Computed values

Q: What does r2SCAN+rVV10 give for monoclinic AuCuTe [C2/m]?
A: The worst-axis resistivity scaling figure of merit ρ_0 × λ is 77.2 ×10⁻¹⁶ Ω m².

Task: estimate the r2SCAN result for hexagonal Sn3Lu5O [P63/mcm].
Answer: average partial charge on lutetium by Bader partitioning 1.51 e, average partial charge on tin by Bader partitioning -2.00 e and average partial charge on oxygen by Bader partitioning -1.52 e

Task: estimate the r2SCAN+rVV10 result for triclinic C17H14BrFO2S [P-1].
Answer: density of states effective mass for electrons 5.1 m_e, N_c at 300 K 2.9e+20 cm^-3, E_CB2 − E_CB1 0.01 eV, hole effective mass m_h* 4.9 m_e, m_h* (DOS) 4.5 m_e and effective density of states at the valence band edge at 300 K 2.4e+20 cm^-3

Q: What does r2SCAN give for tetragonal InZn4Pt3Sr2 [P-4m2]?
A: The ε_1 at 633 nm is -9.2 and the dielectric loss factor ε″ at 633 nm wavelength is 18.

Task: estimate the r2SCAN result for monoclinic YDySm2N4 [P2/m].
Answer: m_e*[010] 0.16 m_e, electron effective mass at 11° from [10−1] 0.17 m_e and electron effective mass at 11° from [101] 0.18 m_e

Task: estimate the r2SCAN result for triclinic Pb2Cu7As6O24 [P-1].
Answer: density of states effective mass for electrons 3.8 m_e, N_c at 300 K 1.9e+20 cm^-3, E(next same-spin CB) − E(lowest CB) 0.04 eV, absolute energy difference between the majority- and minority-spin conduction band edges 0.10 eV, hole effective mass m_h* 16 m_e and m_h* (DOS) 8.3 m_e

Q: What does r2SCAN give for monoclinic BeNa2PH [P21/m]?
A: The density of states effective mass for electrons is 2.4 m_e, the N_c at 300 K is 9.5e+19 cm^-3, the E_CB2 − E_CB1 is 0.00 eV, the hole effective mass m_h* is 1.4 m_e, the m_h* (DOS) is 3.3 m_e and the effective density of states at the valence band edge at 300 K is 1.5e+20 cm^-3.

Q: What does HSE06 give for monoclinic CoWP2O8 [P21/m]?
A: The calculated energy band gap is 1.71 eV.

Q: What does r2SCAN give for orthorhombic Nb2PbRb2O7 [Imm2]?
A: The energy separation between the two highest valence bands is 0.36 eV.

Task: estimate the r2SCAN result for tetragonal Mo8Ti [I4/mmm].
Answer: width of the hyperbolic region 0.00 eV and mean imaginary part of the interband dielectric function from 800 to 2500 nm 42

Task: estimate the r2SCAN result for orthorhombic Ru3Nb2Ta [Pmma].
Answer: Ta 5d partial density of states at the Fermi level per eV per Ta atom 0.14, Nb 4d partial density of states at the Fermi level per eV per Nb atom 0.45 and Ru 4d partial density of states at the Fermi level per eV per Ru atom 0.22

Task: estimate the r2SCAN+rVV10 result for C18H24CuN6O6 [P-1].
Answer: volume per atom 8.7 Å3/atom

Q: What does r2SCAN give for tetragonal Al2PtIrFe2Ti2 [P-4m2]?
A: The C11 is 332 GPa, the C12 is 91.6 GPa, the C13 is 140 GPa, the C33 is 268 GPa, the C44 is 124 GPa and the C66 is 87.7 GPa.

Task: estimate the r2SCAN+rVV10 result for AgIn2Po3I [Cm].
Answer: occupation n_4d per Ag atom 9.9, centre of gravity of the occupied Ag 4d states with respect to the top of the valence band -3.96 eV, occupation n_5s per In atom 1.2, centre of gravity of the occupied In 5s states with respect to the top of the valence band -5.86 eV, occupation n_5p per In atom 1.7 and occupation n_6p per Po atom 4.3

Task: estimate the r2SCAN result for Sr(N3)2 [Fddd].
Answer: occupation n_2p per N atom 3.3 and centre of gravity of the occupied N 2p states with respect to the top of the valence band -4.17 eV

Q: What does r2SCAN+rVV10 give for monoclinic Y4Sb2TeSe [P2/m]?
A: The volume-specific absorption cross-section σ_abs/V of a small sphere in H₂O (400–700 nm) is 12 μm²/μm³ and the volume-specific absorption cross-section σ_abs/V of a small sphere in H₂O (700–1350 nm) is 18 μm²/μm³.